DFT results

## ZrTa3AlSn (Aem2, no. 39), 1/1 superlattice
r2SCAN meta-GGA results
average distance d_avg from Al to the 10 nearest atoms: 2.752 Å